Relaxed structures from a DFT study of interstitial C in Al2SbAs (P-4m2)

They can include metastable forms and reference structures, such as a clean host or a free molecule. Learned potentials proposed many of the starting structures, and made any amorphous part.

A periodic cell (Al24As12CSb12, charge +1, atomic moments summing to 0.5 μB), relaxed in r2SCAN+rVV10:
49
Lattice="-4.1789 -8.3578 -5.9181 4.1789 -8.3578 5.9181 -8.3578 4.1789 5.9181" pbc="T T T"
As -6.272 -6.254 -2.941
Al -6.127 -8.366 -1.625
Al -1.828 -8.367 -1.622
Al -6.247 -4.166 -1.589
Al -2.219 -12.45 -1.42
Al -2.061 -4.244 -1.431
Sb -3.972 -8.389 -0.049
Sb -8.359 -4.158 -0.022
Sb -0.054 -12.509 0.094
Sb -4.199 -4.2 0.068
Sb -12.492 -4.145 0.058
Al -8.371 -6.303 1.494
Al -8.39 -2.03 1.515
Al -4.203 -10.424 1.603
Al -4.125 -6.341 1.565
Al 0.083 -2.06 1.623
Al -4.132 -2.043 1.573
Al 0.023 -14.614 1.672
Al 0.045 -10.451 1.709
Al 0.101 -6.261 1.662
As -6.288 -6.394 2.816
As -6.294 -1.981 2.831
As -2.035 -6.319 2.9
As -2.025 -2.047 2.904
As -6.288 -10.41 2.995
As -2.108 -10.431 2.975
As -10.355 -6.286 2.994
As -10.374 -2.072 3.011
As 2.044 -10.511 3.188
As 2.053 -6.174 3.181
Al -5.9 -4.188 3.777
Al -2.27 -4.181 4.155
Al -6.283 -12.508 4.332
Al -2.095 -8.338 4.313
Al -6.238 -0.003 4.328
Al -6.359 -8.329 4.364
Al 2.105 -8.337 4.441
C -4.144 -4.176 4.571
Sb -4.09 -0.05 5.847
Sb -4.219 -8.276 5.876
Sb -0.031 -8.319 5.931
Sb -0.258 -4.143 5.946
Sb -7.889 -4.192 6.008
Sb -8.265 -0.004 5.99
Sb -4.825 -4.155 6.509
Al -0.024 -6.237 7.521
Al -4.278 -6.439 7.739
Al -4.273 -1.861 7.728
As -2.103 -6.252 8.917

A periodic cell (Al48As24CSb24, charge +2), relaxed in r2SCAN+rVV10:
97
Lattice="0 8.3578 11.8363 8.3578 -12.5367 0 8.3578 12.5367 0" pbc="T T T"
Sb 4.196 -4.207 0.017
Sb 4.191 -0.032 0.049
Sb 16.681 -0.014 0.02
Sb 8.322 8.322 0.024
Al 8.304 -6.285 1.526
Al 8.325 -2.075 1.508
Al 12.576 -2.042 1.499
Al 4.219 6.218 1.504
Al 8.342 -10.461 1.611
Al 4.189 -2.138 1.629
Al 4.182 2.08 1.608
Al 8.358 2.077 1.588
Al 12.539 2.079 1.576
Al 8.378 6.229 1.594
Al 12.549 6.249 1.607
Al 8.384 10.423 1.596
As 10.435 -6.404 2.796
As 10.441 -1.977 2.8
As 10.452 2.087 2.939
As 6.266 6.2 2.903
As 6.266 10.477 2.902
As 6.297 -6.289 2.975
As 6.314 -2.103 2.963
As 2.086 2.071 2.95
As 6.273 2.074 2.956
As 14.609 2.082 2.962
As 10.459 6.248 2.961
As 10.456 10.418 2.974
Al 10.782 -4.193 3.747
Al 6.077 8.338 4.163
Al 6.397 -4.193 4.284
Al 2.086 -0.018 4.311
Al 6.28 -0.006 4.32
Al 10.438 0.014 4.304
Al 14.643 -0.014 4.304
Al 2.07 4.147 4.312
Al 6.288 4.161 4.31
Al 10.449 4.163 4.316
Al 14.628 4.154 4.336
Al 10.425 8.329 4.332
C 4.177 8.34 4.594
Sb 8.204 8.342 5.839
Sb 8.758 -4.192 5.945
Sb 4.181 -0.004 5.892
Sb 8.37 -0.014 5.906
Sb 12.536 -0.028 5.887
Sb 4.176 4.186 5.888
Sb 8.361 4.159 5.909
Sb 12.532 4.158 5.912
Sb 12.627 8.341 5.891
Sb 8.356 12.531 5.902
Sb 8.362 16.703 5.92
Sb 3.436 8.35 6.476
Al 8.349 10.419 7.449
Al 8.39 -6.308 7.537
Al 8.387 -2.072 7.527
Al 4.173 2.079 7.497
Al 8.358 2.076 7.503
Al 12.537 2.072 7.505
Al 8.346 6.272 7.459
Al 12.547 6.254 7.495
Al 12.537 10.438 7.479
Al 8.364 14.608 7.506
Al 4.122 6.001 7.759
Al 4.117 10.697 7.758
As 6.271 -2.112 8.829
As 6.262 2.078 8.849
As 10.435 6.278 8.827
As 14.638 6.267 8.85
As 10.435 10.43 8.821
As 10.446 2.095 8.86
As 6.281 6.268 8.891
As 6.282 10.415 8.874
As 6.271 14.612 8.854
As 10.45 14.597 8.865
As 10.381 -2.053 9.019
As 2.028 6.185 9.029
Al 6.247 -0.022 10.195
Al 6.26 4.139 10.236
Al 10.455 4.194 10.195
Al 14.635 4.168 10.212
Al 10.444 8.358 10.185
Al 14.637 8.354 10.204
Al 6.289 12.537 10.222
Al 10.452 12.504 10.212
Al 10.416 0.076 10.299
Al 2.084 8.334 10.335
Al 6.241 8.349 10.26
Al 10.427 16.6 10.329
Sb 8.304 -0.033 11.824
Sb 8.367 4.174 11.789
Sb 12.539 4.18 11.801
Sb 8.364 8.378 11.785
Sb 12.537 8.393 11.759
Sb 4.196 12.481 11.79
Sb 8.371 12.51 11.817
Sb 12.536 12.526 11.821

A periodic cell (Al48As24CSb24), relaxed in r2SCAN+rVV10:
97
Lattice="0 8.3578 11.8363 8.3578 -12.5367 0 8.3578 12.5367 0" pbc="T T T"
Sb 4.181 -0.003 0.047
Sb 4.234 4.19 0.002
Sb 8.383 -8.496 0.143
Al 8.489 2.078 1.544
Al 8.342 10.391 1.529
Al 8.341 -6.269 1.555
Al 4.196 -2.141 1.578
Al 8.365 -2.101 1.551
Al 12.556 -2.076 1.554
Al 4.593 2.093 1.584
Al 12.506 2.09 1.553
Al 8.373 6.249 1.567
Al 4.218 6.312 1.567
Al 12.538 6.258 1.57
Al 8.223 -10.623 1.832
As 6.263 -6.268 2.941
As 10.456 -5.992 2.866
As 6.29 -2.107 2.931
As 10.457 -1.999 2.906
C 1.35 1.322 2.939
As 2.628 2.636 2.92
As 10.453 6.209 2.937
As 6.293 6.277 2.945
As 10.434 10.236 2.866
As 6.271 10.444 2.935
As 6.534 2.085 3.01
As 10.49 2.1 2.952
As 14.463 2.077 3.015
Al 10.288 12.367 4.041
Al 6.276 -4.184 4.308
Al 10.448 -4.013 4.314
Al 6.282 -0.031 4.316
Al 10.438 0.033 4.309
Al 14.581 -0.023 4.341
Al 6.318 4.2 4.318
Al 10.456 4.161 4.323
Al 14.59 4.188 4.315
Al 2.096 4.59 4.283
Al 10.451 8.257 4.317
Al 6.276 8.366 4.31
Sb 4.056 0.026 5.717
Sb 8.376 -8.351 5.843
Sb 8.364 -4.162 5.906
Sb 8.359 -0.02 5.92
Sb 12.501 -0.038 5.932
Sb 4.19 4.205 5.87
Sb 8.38 4.174 5.94
Sb 12.53 4.178 5.939
Sb 8.363 8.343 5.908
Sb 4.181 8.38 5.897
Sb 12.546 8.356 5.901
Sb 8.36 12.499 5.867
Al 4.168 2.052 7.418
Al 12.524 10.511 7.413
Al 8.398 14.612 7.43
Al 8.383 -6.271 7.478
Al 8.36 -2.094 7.527
Al 8.374 2.065 7.516
Al 12.525 2.062 7.508
Al 4.183 6.29 7.495
Al 8.362 6.27 7.516
Al 12.546 6.278 7.506
Al 4.174 10.432 7.537
Al 8.357 10.438 7.499
As 6.246 -2.06 8.837
As 6.262 2.041 8.834
As 14.651 6.273 8.836
As 10.464 10.453 8.831
As 6.296 14.622 8.804
As 10.464 14.625 8.816
As 10.444 -2.099 8.901
As 10.45 2.043 8.911
As 2.102 6.279 8.875
As 6.261 6.266 8.863
As 10.457 6.262 8.862
As 6.27 10.442 8.878
Al 6.257 4.149 10.175
Al 2.099 4.167 10.2
Al 10.444 4.166 10.223
Al 14.642 4.17 10.172
Al 6.25 8.35 10.241
Al 10.458 8.359 10.197
Al 14.627 8.372 10.189
Al 10.471 12.544 10.186
Al 6.305 12.554 10.202
Al 6.324 -0.021 10.277
Al 10.434 -0.046 10.313
Al 2.086 8.368 10.272
Sb 4.19 4.157 11.791
Sb 8.334 4.164 11.784
Sb 12.563 4.195 11.778
Sb 8.369 8.346 11.792
Sb 12.543 8.365 11.788
Sb 16.688 8.352 11.83
Sb 8.395 12.529 11.795
Sb 12.545 12.537 11.802
Sb 8.355 16.668 11.774

A periodic cell (Al48As24CSb24, charge -2), relaxed in r2SCAN+rVV10:
97
Lattice="0 8.3578 11.8363 8.3578 -12.5367 0 8.3578 12.5367 0" pbc="T T T"
Sb 12.536 -4.21 0.032
Sb 8.368 -8.47 0.115
Sb 0.043 0.084 0.083
Al 4.723 2.073 1.356
Al 8.402 -6.295 1.602
Al 4.174 -2.089 1.614
Al 8.375 -2.095 1.572
Al 12.546 -2.092 1.596
Al 8.507 2.078 1.556
Al 12.561 2.091 1.593
Al 4.119 6.189 1.616
Al 8.359 6.263 1.575
Al 12.554 6.265 1.586
Al 8.373 10.464 1.582
Al 8.458 -10.512 1.952
As 2.617 2.824 1.995
As 6.262 6.247 2.932
As 10.453 6.296 2.944
As 6.278 -6.282 2.955
As 10.424 -6.344 3.035
As 6.289 -2.108 2.952
As 10.45 -2.069 2.955
As 6.524 2.06 2.981
As 10.517 2.104 2.965
As 14.556 2.078 3.002
As 6.276 10.442 2.965
As 10.441 10.547 2.974
C 1.408 1.951 3.416
Al 1.895 0.266 4.224
Al 1.967 3.741 4.157
Al 6.289 -4.198 4.321
Al 10.43 -4.201 4.271
Al 6.28 -0.025 4.324
Al 10.443 0.009 4.327
Al 6.248 4.163 4.305
Al 10.456 4.206 4.315
Al 14.612 4.169 4.348
Al 6.261 8.335 4.309
Al 10.459 8.419 4.284
Al 14.599 -0.004 4.356
Sb 4.093 0.045 5.793
Sb 4.079 4.106 5.791
Sb 8.376 -8.303 5.893
Sb 8.376 -4.164 5.927
Sb 8.358 -0.016 5.938
Sb 12.512 -0.022 5.949
Sb 8.357 4.161 5.892
Sb 12.523 4.192 5.943
Sb 4.16 8.347 5.898
Sb 8.373 8.343 5.886
Sb 12.543 8.368 5.901
Sb 8.314 12.504 5.971
Al 4.141 6.198 7.425
Al 12.543 10.503 7.442
Al 8.376 14.674 7.446
Al 8.366 -6.258 7.522
Al 8.376 -2.095 7.545
Al 4.218 2.087 7.461
Al 8.378 2.09 7.519
Al 12.527 2.087 7.529
Al 8.397 6.245 7.475
Al 12.562 6.292 7.525
Al 4.18 10.417 7.533
Al 8.368 10.412 7.512
As 6.275 6.213 8.773
As 10.473 14.632 8.831
As 6.313 14.702 8.81
As 6.259 -2.052 8.866
As 10.46 -2.1 8.914
As 6.283 2.08 8.866
As 10.444 2.06 8.911
As 2.102 6.277 8.886
As 10.467 6.259 8.874
As 14.645 6.314 8.908
As 6.294 10.416 8.865
As 10.476 10.449 8.854
Al 6.39 12.597 10.098
Al 2.099 4.169 10.219
Al 6.273 4.175 10.214
Al 10.458 4.166 10.249
Al 14.616 4.201 10.249
Al 6.316 8.279 10.157
Al 10.493 8.356 10.217
Al 10.495 12.554 10.206
Al 6.339 0.018 10.275
Al 10.466 -0.037 10.336
Al 2.111 8.367 10.291
Al 14.681 8.412 10.277
Sb 4.371 12.597 11.682
Sb 4.185 4.182 11.829
Sb 8.354 4.158 11.826
Sb 4.284 8.282 11.771
Sb 8.392 8.344 11.79
Sb 12.563 8.357 11.833
Sb 8.408 12.535 11.796
Sb 12.568 12.534 11.821
Sb 8.363 16.721 11.823

A periodic cell (Al48As24CSb24, charge -1, atomic moments summing to 0.5 μB), relaxed in r2SCAN+rVV10:
97
Lattice="0 8.3578 11.8363 8.3578 -12.5367 0 8.3578 12.5367 0" pbc="T T T"
Sb 8.357 -8.519 0.121
Sb 4.16 0.036 0.072
Al 8.384 -6.323 1.587
Al 4.17 -2.105 1.603
Al 8.36 -2.111 1.577
Al 12.556 -2.073 1.576
Al 8.446 2.082 1.58
Al 12.508 2.096 1.575
Al 4.486 2.186 1.579
Al 8.368 6.243 1.575
Al 4.21 6.293 1.571
Al 12.552 6.258 1.585
Al 8.348 10.411 1.55
Al 8.256 -10.672 1.786
As 2.381 2.804 2.526
As 10.484 -6.082 2.933
As 10.457 -2.024 2.93
As 10.455 6.22 2.942
As 10.423 10.304 2.923
As 6.282 -6.277 2.953
As 6.275 -2.105 2.951
C 1.28 1.303 3.019
As 6.456 2.087 3.006
As 10.473 2.093 2.961
As 14.49 2.066 3.003
As 6.289 6.273 2.955
As 6.274 10.447 2.956
Al 10.247 12.431 4.167
Al 6.28 -4.192 4.318
Al 10.469 -4.063 4.323
Al 6.263 -0.018 4.324
Al 10.427 0.022 4.326
Al 6.308 4.192 4.336
Al 10.464 4.164 4.325
Al 14.627 4.167 4.317
Al 2.206 4.417 4.299
Al 10.444 8.28 4.316
Al 6.276 8.362 4.325
Al 14.59 -0.014 4.36
Sb 4.058 0.044 5.756
Sb 0.069 4.173 5.829
Sb 8.376 -4.173 5.913
Sb 8.343 -0.016 5.931
Sb 12.496 -0.025 5.943
Sb 8.387 4.173 5.94
Sb 12.547 4.172 5.928
Sb 8.363 8.338 5.925
Sb 4.19 8.372 5.931
Sb 12.539 8.36 5.905
Sb 4.232 4.221 5.951
Sb 8.315 12.469 5.958
Al 12.513 10.512 7.427
Al 8.404 14.627 7.439
Al 8.392 -6.293 7.475
Al 8.355 -2.099 7.533
Al 4.177 2.067 7.453
Al 8.367 2.075 7.527
Al 12.526 2.074 7.523
Al 4.215 6.29 7.546
Al 8.367 6.263 7.532
Al 12.54 6.269 7.502
Al 4.17 10.441 7.551
Al 8.329 10.411 7.55
As 6.233 -2.06 8.836
As 14.643 6.263 8.826
As 10.465 14.627 8.843
As 6.313 14.659 8.798
As 10.439 -2.099 8.908
As 10.442 2.048 8.915
As 6.258 2.066 8.853
As 2.108 6.279 8.885
As 6.289 6.283 8.912
As 10.461 6.261 8.88
As 6.254 10.43 8.916
As 10.455 10.444 8.855
Al 2.098 4.172 10.222
Al 6.27 4.158 10.219
Al 10.448 4.162 10.24
Al 14.637 4.182 10.194
Al 10.459 8.356 10.226
Al 14.611 8.36 10.17
Al 10.472 12.541 10.21
Al 6.325 12.59 10.17
Al 6.327 -0.003 10.262
Al 10.434 -0.041 10.328
Al 2.081 8.364 10.28
Al 6.242 8.354 10.299
Sb 8.354 4.136 11.828
Sb 4.187 4.174 11.821
Sb 12.559 4.199 11.807
Sb 8.374 8.348 11.83
Sb 16.663 8.323 11.791
Sb 12.548 8.368 11.809
Sb 8.387 12.519 11.805
Sb 12.554 12.54 11.81
Sb 4.278 12.588 11.769
Sb 8.354 16.677 11.802

A periodic cell (Al48As24CSb24, charge +1, atomic moments summing to 0.5 μB), relaxed in r2SCAN+rVV10:
97
Lattice="0 8.3578 11.8363 8.3578 -12.5367 0 8.3578 12.5367 0" pbc="T T T"
Sb 4.171 -0.015 0.023
Sb 8.403 -8.483 0.135
Al 4.59 2.123 1.463
Al 8.345 -6.28 1.583
Al 4.191 -2.118 1.605
Al 8.364 -2.102 1.569
Al 12.547 -2.071 1.579
Al 8.473 2.083 1.561
Al 12.531 2.093 1.576
Al 4.23 6.331 1.593
Al 8.382 6.259 1.583
Al 12.543 6.272 1.592
Al 8.337 10.393 1.554
Al 8.261 -10.657 1.736
As 10.467 -6.053 2.901
As 6.285 -2.098 2.945
As 10.45 -2.02 2.931
As 2.653 2.672 2.948
As 10.426 10.316 2.902
As 6.27 -6.264 2.96
C 1.385 1.356 2.958
As 6.468 2.098 3
As 10.491 2.102 2.965
As 14.537 2.073 3.012
As 10.458 6.24 2.954
As 6.302 6.291 2.959
As 6.268 10.449 2.95
Al 10.249 12.405 4.172
Al 6.272 -4.176 4.321
Al 10.452 -4.042 4.336
Al 6.256 -0.023 4.318
Al 10.427 0.029 4.321
Al 14.571 -0.023 4.348
Al 6.336 4.214 4.317
Al 10.462 4.176 4.328
Al 14.612 4.19 4.318
Al 10.451 8.298 4.332
Al 6.28 8.376 4.328
Al 2.124 4.605 4.438
Sb 4.059 0.042 5.767
Sb 8.362 -8.348 5.897
Sb 8.36 -4.162 5.915
Sb 8.337 -0.006 5.918
Sb 12.494 -0.02 5.941
Sb 4.254 4.19 5.926
Sb 8.391 4.182 5.946
Sb 12.542 4.177 5.932
Sb 4.188 8.372 5.917
Sb 8.365 8.356 5.923
Sb 12.545 8.367 5.915
Sb 8.304 12.511 5.936
Al 12.517 10.508 7.442
Al 8.37 -6.252 7.507
Al 8.35 -2.085 7.521
Al 4.181 2.048 7.482
Al 8.364 2.075 7.522
Al 12.528 2.077 7.518
Al 4.197 6.299 7.53
Al 8.373 6.277 7.525
Al 12.546 6.277 7.507
Al 4.176 10.44 7.539
Al 8.36 10.428 7.536
Al 8.392 14.624 7.49
As 6.245 -2.052 8.847
As 6.285 14.637 8.838
As 10.439 -2.088 8.89
As 6.275 2.048 8.875
As 10.445 2.063 8.902
As 2.103 6.275 8.876
As 6.282 6.263 8.885
As 10.464 6.264 8.875
As 14.638 6.275 8.856
As 6.264 10.445 8.894
As 10.463 10.457 8.861
As 10.466 14.63 8.854
Al 2.104 4.178 10.225
Al 6.261 4.155 10.217
Al 10.446 4.171 10.235
Al 14.633 4.182 10.207
Al 2.088 8.37 10.241
Al 6.264 8.351 10.248
Al 10.461 8.359 10.218
Al 14.603 8.379 10.188
Al 10.476 12.543 10.22
Al 6.318 12.557 10.206
Al 6.321 -0.025 10.295
Al 10.428 -0.026 10.28
Sb 4.186 4.176 11.823
Sb 8.349 4.156 11.812
Sb 12.552 4.207 11.804
Sb 8.371 8.348 11.812
Sb 16.691 8.303 11.791
Sb 12.544 8.367 11.814
Sb 8.391 12.535 11.816
Sb 12.554 12.546 11.832
Sb 4.22 12.612 11.81
Sb 8.359 16.676 11.794

A periodic cell (Al24As12CSb12, charge +2), relaxed in r2SCAN+rVV10 with forces of up to 0.23 eV/Å left:
49
Lattice="-4.1789 -8.3578 -5.9181 4.1789 -8.3578 5.9181 -8.3578 4.1789 5.9181" pbc="T T T"
As -6.294 -6.252 -2.973
As -2.098 -10.499 -2.858
Al -6.357 -4.185 -1.651
Al -2.121 -8.36 -1.586
Al -6.386 -8.244 -1.551
Al -2.098 -4.227 -1.568
Al -2.03 -12.599 -1.533
Sb -4.267 -4.055 -0.075
Sb -4.228 -8.371 -0.002
Sb -8.373 -4.216 0.018
Sb -12.451 -4.305 0.08
Sb -0.204 -4.404 0.357
Al -4.517 -6.196 1.365
Al -8.377 -2.082 1.533
Al 0.006 -14.716 1.63
Al 0.08 -10.591 1.61
Al -4.141 -10.475 1.585
Al -8.44 -6.283 1.631
Al -4.248 -2.045 1.637
Al 0.001 -2.15 1.721
Al 0.264 -6.73 1.837
As -2.167 -5.512 2.44
As -2.038 -10.517 2.891
As -6.197 -10.527 2.956
C -1.339 -7.056 2.965
As -6.333 -6.324 2.98
As -10.427 -2.111 2.972
As -6.342 -2.125 2.978
As -2.141 -1.91 2.975
Al -1.917 -8.457 4.21
Al -6.257 -12.603 4.328
Al -6.208 -8.443 4.306
Al -6.292 -4.221 4.286
Al 2.204 -8.48 4.41
Al -2.091 -3.844 4.438
Al -6.378 -0.111 4.403
Sb -4.054 -8.37 5.804
Sb -8.272 -8.482 5.928
Sb 0.073 -8.361 5.933
Sb -8.357 -4.353 5.887
Sb -4.213 -4.24 5.898
Sb 0.011 -4.226 5.926
Sb -4.286 -0.033 5.997
Al -4.144 -6.349 7.484
Al -4.085 -2.156 7.526
Al -0.053 -6.312 7.552
As -2.141 -6.368 8.948
As -6.195 -6.338 8.902
As -6.05 -2.202 9.018

A periodic cell (Al24As12CSb12), relaxed in r2SCAN+rVV10 with forces of up to 0.12 eV/Å left:
49
Lattice="-4.1789 -8.3578 -5.9181 4.1789 -8.3578 5.9181 -8.3578 4.1789 5.9181" pbc="T T T"
As -6.169 -6.182 -3.156
Al -6.233 -8.298 -1.736
Al -2.17 -8.33 -1.739
Al -6.314 -4.256 -1.588
Al -2.104 -4.226 -1.552
Al -1.66 -12.702 -1.461
Sb -3.989 -12.603 -0.085
Sb -4.196 -8.391 -0.062
Sb -0.077 -8.331 -0.06
Sb -8.411 -4.283 -0.018
Sb -4.223 -4.245 0.016
Sb -12.454 -4.166 0.102
Al 0.022 -14.267 1.079
Al -4.203 -10.519 1.487
Al -8.385 -6.373 1.554
Al -4.24 -6.358 1.601
Al -8.375 -2.165 1.573
Al -4.193 -2.139 1.582
Al 0.014 -6.293 1.679
Al 0.062 -2.146 1.654
Al -0.159 -10.117 2.304
As -6.298 -10.718 2.802
As -10.546 -1.997 2.806
As -6.287 -2.224 2.937
As -2.08 -2.108 2.933
As -6.341 -6.517 2.954
As -10.378 -6.383 3.041
As -2.122 -6.293 2.963
As -2.368 -10.409 3.176
As 2.162 -10.334 3.256
Al -6.317 -12.713 4.271
Al -6.637 -8.787 4.251
Al -6.304 -4.371 4.261
Al -2.013 -4.192 4.313
Al -6.278 -0.137 4.288
Al -2.251 -8.282 4.443
Al 2.155 -8.255 4.495
C -8.293 -8.84 5.395
Sb -4.185 -4.338 5.84
Sb -4.15 -0.075 5.825
Sb -4.423 -8.45 5.908
Sb -0.065 -8.373 5.938
Sb -8.34 -0.054 5.939
Sb -7.468 -7.002 6.228
Al -4.205 -2.223 7.383
Al -4.28 -6.357 7.539
Al -0.019 -6.264 7.51
As -2.131 -6.418 8.836
As -6.211 -2.134 8.868

A periodic cell (Al24As12CSb12), relaxed in r2SCAN+rVV10 with forces of up to 0.13 eV/Å left:
49
Lattice="-4.1789 -8.3578 -5.9181 4.1789 -8.3578 5.9181 -8.3578 4.1789 5.9181" pbc="T T T"
As -6.325 -5.971 -3.231
As -2.154 -10.304 -2.758
As -2.158 -6.346 -2.75
Al -6.582 -8.196 -2.393
Al -2.04 -12.505 -1.575
Al -6.251 -4.154 -1.564
Al -2.038 -4.164 -1.564
Al -2.404 -8.339 -1.023
Sb -5.562 -9.197 -0.346
Sb -4.151 -12.31 -0.045
Sb -4.168 -4.454 -0.046
Sb -8.347 -8.192 0.077
Sb -8.328 -4.108 0.054
C -3.721 -8.405 0.52
Al -4.344 -2.252 1.379
Al -3.996 -6.677 1.461
Al 0.096 -14.557 1.594
Al -3.815 -10.093 1.623
Al 0.108 -6.275 1.632
Al 0.071 -2.053 1.574
Al 0.134 -10.407 1.653
Al -8.447 -2.07 1.71
Al -8.371 -6.111 1.758
As -2.239 -2.162 2.608
As -6.068 -10.366 2.937
As -6.138 -6.292 2.899
As -6.273 -2.099 2.941
As -2.024 -6.241 2.96
As -1.893 -10.397 3.087
Al -2.067 -4.072 4.236
Al -6.203 0.024 4.245
Al -6.183 -12.448 4.31
Al -6.202 -8.314 4.335
Al -6.218 -4.202 4.293
Al -2.041 -8.278 4.37
Al 2.155 -8.314 4.354
Sb -8.276 -12.476 5.925
Sb -8.28 -8.293 5.932
Sb 0.042 -8.338 5.934
Sb -8.311 -4.176 5.942
Sb -4.12 -4.076 5.909
Sb -8.248 0.001 5.932
Sb -4.148 -8.328 5.995
Al -0.084 -6.117 7.358
Al -4.125 -6.183 7.51
Al -4.044 -2.002 7.538
As -6.161 -6.235 8.935
As -2.041 -6.196 8.87
As -6.16 -2.055 8.908

A periodic cell (Al48As24CSb24, charge -1, atomic moments summing to 0.5 μB), relaxed in r2SCAN+rVV10:
97
Lattice="0 8.3578 11.8363 8.3578 -12.5367 0 8.3578 12.5367 0" pbc="T T T"
Sb 4.218 4.125 0.066
Sb 8.286 0.114 0.16
Al 8.376 6.306 1.542
Al 8.279 -10.445 1.585
Al 8.371 -6.273 1.591
Al 4.165 -2.135 1.574
Al 8.361 -2.096 1.589
Al 12.539 -2.1 1.582
Al 3.969 1.985 1.607
Al 12.56 2.086 1.585
Al 12.533 6.242 1.579
Al 4.201 6.273 1.598
Al 8.368 10.46 1.573
Al 8.443 2.303 1.718
As 6.269 -6.348 2.94
As 6.263 -2.312 2.913
C 7.032 2.93 2.855
As 6.305 6.452 2.908
As 6.276 10.496 2.935
As 10.459 -6.277 2.957
As 10.454 -2.104 2.953
As 1.934 2.065 2.973
As 10.55 2.102 2.985
As 14.598 2.084 2.965
As 10.449 6.258 2.951
As 10.443 10.427 2.956
As 5.573 1.798 3.395
Al 6.499 4.309 4.106
Al 6.265 -4.312 4.334
Al 10.459 -4.19 4.323
Al 6.178 -0.325 4.323
Al 2.069 -0.025 4.332
Al 10.446 -0.005 4.308
Al 14.61 0.01 4.324
Al 14.646 4.146 4.336
Al 2.149 4.16 4.323
Al 10.486 4.181 4.35
Al 10.444 8.339 4.325
Al 6.277 8.451 4.323
Sb 4.356 4.196 5.766
Sb 8.363 -4.191 5.916
Sb 8.315 -0.01 5.854
Sb 12.523 -0.015 5.923
Sb 0.039 4.164 5.906
Sb 8.402 4.213 5.943
Sb 12.531 8.329 5.928
Sb 4.191 8.367 5.92
Sb 8.359 8.359 5.928
Sb 8.336 12.514 5.927
Sb 4.133 -0.099 5.968
Sb 12.569 4.184 5.951
Al 4.243 2.117 7.389
Al 8.358 -6.288 7.499
Al 8.361 -2.077 7.492
Al 8.355 2.08 7.471
Al 12.544 2.077 7.517
Al 4.208 6.227 7.459
Al 8.367 6.277 7.545
Al 4.177 10.44 7.53
Al 8.348 10.436 7.537
Al 8.367 14.616 7.506
Al 12.514 6.269 7.553
Al 12.488 10.388 7.57
As 6.279 2.09 8.842
As 2.104 6.252 8.82
As 10.51 14.652 8.78
As 6.268 -2.1 8.869
As 10.441 -2.093 8.881
As 10.445 2.06 8.864
As 6.27 6.285 8.893
As 10.428 6.297 8.935
As 14.627 6.26 8.872
As 6.261 10.435 8.902
As 10.413 10.415 8.928
As 6.273 14.605 8.884
Al 6.284 0.006 10.214
Al 2.109 4.173 10.181
Al 6.276 4.173 10.221
Al 10.439 4.16 10.22
Al 14.632 4.168 10.233
Al 2.072 8.321 10.195
Al 14.618 8.347 10.232
Al 10.495 12.582 10.164
Al 10.492 -0.012 10.269
Al 6.271 8.363 10.289
Al 6.293 12.519 10.271
Al 10.362 8.369 10.351
Sb 8.351 -4.168 11.815
Sb 8.369 0.001 11.821
Sb 4.175 4.144 11.805
Sb 8.363 4.175 11.822
Sb 12.531 4.164 11.813
Sb 4.131 8.308 11.803
Sb 12.53 8.353 11.833
Sb 12.553 12.52 11.805
Sb 8.441 12.59 11.761
Sb 8.39 16.749 11.788

A periodic cell (Al24As12CSb12, charge -1, atomic moments summing to 0.5 μB), relaxed in r2SCAN+rVV10 with forces of up to 0.12 eV/Å left:
49
Lattice="-4.1789 -8.3578 -5.9181 4.1789 -8.3578 5.9181 -8.3578 4.1789 5.9181" pbc="T T T"
As -6.264 -6.315 -3.01
As -2.135 -10.419 -2.94
Al -6.277 -8.359 -1.623
Al -2.18 -8.348 -1.589
Al -6.352 -4.301 -1.575
Al -2.035 -12.391 -1.46
Al -2.036 -4.336 -1.538
Sb -4.209 -4.187 -0.051
Sb -8.338 -8.352 0.012
Sb -8.42 -4.233 0.033
Sb 0.074 -12.378 0.105
Sb -4.221 -8.356 0.054
Sb 0.034 -4.396 0.08
Al 0.002 -14.679 1.504
Al -8.327 -2.054 1.512
Al -4.182 -2.066 1.509
Al -0.031 -2.104 1.518
Al -4.251 -10.487 1.621
Al -4.251 -6.213 1.595
Al -8.387 -6.278 1.652
Al 0.046 -10.368 1.949
Al 0.02 -6.378 1.96
C 0.052 -8.372 2.253
As -10.427 -2.144 2.909
As -6.245 -2.108 2.934
As -2.117 -2.074 2.936
As -2.194 -10.659 2.959
As -6.28 -10.446 3.045
As -6.295 -6.27 3.014
As -2.227 -6.086 2.984
Al -1.594 -8.378 3.684
Al 1.667 -8.382 3.694
Al -6.179 -4.166 4.346
Al -6.264 -0.047 4.339
Al -6.35 -12.59 4.362
Al -6.173 -8.351 4.431
Al -2.175 -4.088 4.384
Sb -3.88 -8.412 5.719
Sb 3.943 -8.4 5.738
Sb 0.026 -8.361 5.798
Sb -8.363 -4.23 5.886
Sb -0.04 -4.176 5.918
Sb -4.202 -4.173 6.069
Al -4.097 -6.447 7.442
Al 0.001 -6.316 7.455
Al -4.161 -2.023 7.588
As -6.088 -6.516 8.91
As -2.054 -6.326 8.884
As -6.162 -1.856 8.994
